Simulation summary

GGA-PBEsol gives substitutional Se on the Cl site (Se_Cl) in Rb2ClI (space group P4/mmm) (1 in 8) a cell spin magnetic moment of 1 μ_B.
LAK gives substitutional Ge on the P site (Ge_P) (next to 1 Al and 3 In) in InAlPAs (space group R3m) (1 in 8) (remark: doubtful: the moment doesn't fit the electron count, so bands are partly filled on this k-mesh) a cell spin magnetic moment of 0.778 μ_B and a maximum site-projected spin moment of 0.204 μ_B.
GGA-PBEsol predicts that substitutional Ni on the Fe site (Ni_Fe) in MnFe2Al (space group Immm) (under +0.75% of biaxial strain in the (100) plane ({110} on the underlying cubic axes), 1 in 16) (remark: doubtful: the moment doesn't fit the electron count, so bands are partly filled on this k-mesh) has a cell spin magnetic moment of 1.041 μ_B and a maximum site-projected spin moment of 2.266 μ_B.
GGA-PBEsol gives Pb substituting for Ga (site 2 of 3) in Ga3Al5N8 (space group P3m1) (11.1% Pb) a cell spin magnetic moment of 0.920 μ_B and a maximum site-projected spin moment of 0.166 μ_B.
GGA-PBEsol gives a neutral In vacancy in InGaZnO4 (space group R3m) (28-atom cell) a cell spin magnetic moment of 3 μ_B and a maximum site-projected spin moment of 0.441 μ_B.
HSE predicts that substitutional As on the Se site (As_Se) (site 1 of 4) in Cd3ZnSe4 (space group P3m1) (6.25% As) (remark: doubtful) has a cell spin magnetic moment of 0.000 μ_B and a maximum site-projected spin moment of 0.000 μ_B.
GGA-PBEsol gives substitutional Al on the Si site (Al_Si) (site 1 of 4) in 8H-SiC (12.5% Al) (remark: doubtful) a cell spin magnetic moment of 0.120 μ_B and a maximum site-projected spin moment of 0.051 μ_B.
GGA-PBE predicts that a neutral Ga-on-P antisite defect (Ga_P) in AlGa3AsP3 (space group R3m) (32-atom cell) (remark: doubtful: the moment doesn't fit the electron count, so bands are partly filled on this k-mesh) has a cell spin magnetic moment of 0.858 μ_B and a maximum site-projected spin moment of 0.108 μ_B.
GGA-PBEsol predicts that a neutral Zn vacancy (V_Zn) (site 1 of 3) in CdZn3O4 (space group P3m1) (32-atom cell) has a cell spin magnetic moment of 0.000 μ_B and a maximum site-projected spin moment of 0.000 μ_B.
LDA gives As substituting for Se in Sn2S3Se (space group Imm2) (1 in 4) (remark: doubtful) a cell spin magnetic moment of 0.332 μ_B and a maximum site-projected spin moment of 0.068 μ_B.
LDA predicts that substitutional N on the O site (N_O) (6-fold site) in Sr2ZrSnO6 (space group I4/m) (16.7% N) has a cell spin magnetic moment of 1 μ_B and a maximum site-projected spin moment of 0.644 μ_B.
r²SCAN predicts that Ga substituting for Si in GeSiO4 (space group I-4) (under +2.25% of biaxial strain in the (001) plane, 1 in 4) has a cell spin magnetic moment of 1 μ_B and a maximum site-projected spin moment of 0.188 μ_B.
GGA-PBE gives substitutional In on the Sn site (In_Sn) in SnSi2O6 (space group C2) (1 in 4) a cell spin magnetic moment of 1 μ_B and a maximum site-projected spin moment of 0.126 μ_B.
r²SCAN gives a neutral Cd-on-As antisite defect (Cd_As) (4-fold site) in BaSrCd4As4 (space group P-3m1) (30-atom cell) (remark: doubtful: the moment doesn't fit the electron count, so bands are partly filled on this k-mesh) a cell spin magnetic moment of 1.555 μ_B and a maximum site-projected spin moment of 0.140 μ_B.
mBJ gives As substituting for S (site 2 of 3) in alpha-Al2S3 (space group P61) (1 in 18) a cell spin magnetic moment of 1 μ_B and a maximum site-projected spin moment of 0.366 μ_B.
LDA gives substitutional N on the O site (N_O) (site 1 of 3) in Mg4CoO5 (space group R-3m) (20% N) a cell spin magnetic moment of 0.000 μ_B and a maximum site-projected spin moment of 0.000 μ_B.
GGA-PBE predicts that a neutral O vacancy (site 5 of 5) in K2TaNbO6 (space group Pm) (30-atom cell) (remark: doubtful: the moment doesn't fit the electron count, so bands are partly filled on this k-mesh) has a cell spin magnetic moment of 0.667 μ_B and a maximum site-projected spin moment of 0.165 μ_B.
r²SCAN predicts that a neutral Mg vacancy (V_Mg) (site 2 of 3) in Mg3CdZn2Se6 (space group P3m1) (36-atom cell) (remark: doubtful: the moment doesn't fit the electron count, so bands are partly filled on this k-mesh) has a cell spin magnetic moment of 1.706 μ_B and a maximum site-projected spin moment of 0.315 μ_B.
GGA-PBEsol predicts that a neutral Mg vacancy (V_Mg) in olivine-type MgAl2S4 (28-atom cell) (remark: doubtful: the moment doesn't fit the electron count, so bands are partly filled on this k-mesh) has a cell spin magnetic moment of 1.213 μ_B and a maximum site-projected spin moment of 0.200 μ_B.
r²SCAN+rVV10 gives substitutional N on the O site (N_O) in delafossite AgGaO2 (space group R-3m) (1 in 14) (remark: doubtful: the moment doesn't fit the electron count, so bands are partly filled on this k-mesh) a cell spin magnetic moment of 0.780 μ_B and a maximum site-projected spin moment of 0.128 μ_B.
SCAN predicts that substitutional Bi on the Se site (Bi_Se) in W2S3Se (space group Pmm2) (1 in 4) (remark: doubtful: the moment doesn't fit the electron count, so bands are partly filled on this k-mesh) has a cell spin magnetic moment of 0.815 μ_B and a maximum site-projected spin moment of 0.161 μ_B.
PBE+D3(BJ) gives substitutional Mg on the Ga site (Mg_Ga) in InGaSe2 (space group P-6m2) (1 in 8) (remark: doubtful) a cell spin magnetic moment of 0.220 μ_B and a maximum site-projected spin moment of 0.018 μ_B.
GGA-PBE gives a neutral Al-on-vanadium antisite defect (Al_V) in V2AlO4 (space group I41/amd) (28-atom cell) a cell spin magnetic moment of 1.983 μ_B and a maximum site-projected spin moment of 1.881 μ_B.
LDA gives substitutional C on the N site (C_N) (next to 3 Al and 1 Ga) in GaAlN2 (space group Pmn21) (1 in 16) a cell spin magnetic moment of 1 μ_B and a maximum site-projected spin moment of 0.172 μ_B.